Calculations on a regular Zn-O bond near the interface of amorphous Al2O3 on amorphous In3GaZn2O8 (0.6 Å into the amorphous In3GaZn2O8 from interface 2, total charge 0, reaction: Zn-O + H2 → Zn-H + H-O) with RPBE (remark: one path at one site in one model; may include a change elsewhere in the stack; the reactants have a lower arrangement; not checked against measurements) yield an initial-state energy on the reaction path, measured from the bare neutral site and isolated H2 of 2.06 eV.
With HISS, we obtain for intact Zn–O bond near the amorphous Al2O3/amorphous InGa3Zn2O8 interface (0.5 Å into the amorphous InGa3Zn2O8 from interface 2, total charge 0, reaction: Zn-O + H2 → Zn-H + H-O) (remark: one path at one site in one model; the H2 is bound to the site; the start is hardly a minimum; not checked against measurements) an initial-state energy on the reaction path, measured from the bare neutral site and isolated H2 of 1.17 eV.
With RPBE, we obtain for a regular Si-O bond near the interface of nitrided SiO2 on Si(001) (0.9 Å into the amorphous SiO2 from interface 1, total charge 0, reaction: among the atoms of Si-O + H2, a step that breaks H-H and forms Si-H and O-H) (remark: one path at one site in one model; not checked against measurements) an initial-state energy on the reaction path, measured from the bare neutral site and isolated H2 of 0.16 eV and an energy of the final state with respect to the neutral site plus free H2 of 2.54 eV.
With r²SCAN, we obtain for O vacancy in the vicinity of the a-In3GaZn2O8/a-HfO2 interface (6.3 Å into the amorphous In3GaZn2O8 from interface 2, total charge 0, reaction: the O vacancy + H2 → 2 H on its cations) (remark: one path at one site in one model; may include a change elsewhere in the stack; not checked against measurements) an initial-state energy on the reaction path, measured from the bare neutral site and isolated H2 of 0.36 eV, a TS energy referenced to the separated reactants, neutral site and gas-phase H2 of 1.03 eV and an energy of the final state with respect to the neutral site plus free H2 of 0.01 eV.
Calculations on near-interface oxygen vacancy in a-SiO2/a-InGaZnO4, structural model 2 (5.4 Å into the amorphous SiO2 from interface 1, total charge 0, reaction: Si-Si + H2 → Si-H + H-Si) with RPBE (remark: one path at one site in one model; may include a change elsewhere in the stack; not checked against measurements) yield an initial-state energy on the reaction path, measured from the bare neutral site and isolated H2 of 0.74 eV, a TS energy referenced to the separated reactants, neutral site and gas-phase H2 of 2.68 eV and an energy of the final state with respect to the neutral site plus free H2 of 0.33 eV.